{"formula": "PtNaGe₂As", "sg": "I4mm", "case": "spin-orbit: if heavy", "xc": "the bands' velocities (r²SCAN, with PBEsol's spin-orbit correction)", "r2SCAN plasma energy including any spin-orbit correction [eV]": 3.77}
{"formula": "MgLu₂Se₄", "sg": "Fd3̄m", "xc": "r²SCAN+rVV10", "V/N [Å³/atom]": 26.5}
{"formula": "Ti₃ZrAs₄", "sg": "P3m1", "xc": "linear response in r²SCAN", "total EPC strength": 0.206}
{"formula": "NiZr₃O", "sg": "Cmcm", "xc": "r²SCAN", "V/N [Å³/atom]": 16.0}
{"formula": "IrNiSbO₆", "sg": "P4₂nm", "case": "(111) facet", "xc": "r²SCAN+U", "remark": "may be polar", "surface formation energy [J m⁻²]": 1.52}
{"formula": "Y5N4", "sg": "P-3m1", "case": "(01-12) surface", "xc": "LDA", "surface formation energy [J m⁻²]": 1.36}
{"formula": "CdI2-type PtSe₂", "xc": "HSE06+D3", "total magnetic moment per atom [μB/atom]": 0.00}
{"formula": "MgGe₂O₅", "sg": "Cmcm", "xc": "HSE", "calculated min. direct gap [eV]": 4.57, "bandgap calculated with spin–orbit coupling (SOC) [eV]": 4.44, "crystallographic density Dx [g/cm3]": 4.92, "energy above the lowest-energy combination of other phases [meV/atom]": 83}